First-principles data

According to DFT (r2SCAN), orthorhombic Ba3Mg6Pt3Ag2Au (space group Fmm2) has a D(E) averaged from about 0.4 eV below to about 0.4 eV above E_F of 0.421 states/eV per atom, a maximum phonon frequency at Γ (simulation cell) of 276.3 cm⁻¹ and a ΔE_mix vs. I4mm BaMg2PtAu and I4mm BaMg2PtAg of 0.231 meV/atom.

At the DFT-PBEsol level, the (001) face of monoclinic FeNb2O6 (space group C2/m) (17.9 Å thick film) shows a work function φ of 3.4 eV.

According to BEEF-vdW, a niobium dopant on a zinc site (Nb(Zn)) (site 2 of 4) in 8H-ZnS (1 out of 24) (remark: doubtful: the moment doesn't fit the electron count, so bands are partly filled on this k-mesh) has a total spin magnetic moment of the cell of 1.5 Bohr magnetons and a highest spin magnetic moment among all atomic sites of 0.971 Bohr magnetons.

According to r2SCAN+rVV10, a neutral H vacancy (4-fold site) in LuCoH3 (space group Cmcm) (30-atom cell, from the pure elements) has a defect formation enthalpy ΔH_f of 1.0 eV.

At the DFT (r2SCAN) level, tetragonal CsClF (space group I4/mmm) shows a m_e* of 2.51 m_e.

At the DFT (r2SCAN) level, the (11-20) face of trigonal InGaTe (space group P3m1) (8.3 Å thick film) shows an E_surf of 0.3 J/m².

At the DFT-PBEsol level, the (100) face of tetragonal DyFe4Si2 (space group P42/mnm) (10.4 Å thick film) shows a work function φ of 4.6 eV.

At the hybrid DFT (HSE06) level, the (11-20) face of rhombohedral GaAlAsSb (space group R3m) (4.2 Å thick film) (remark: doubtful: it includes the strain energy of another functional's geometry) shows an E_surf of 0.5 J/m².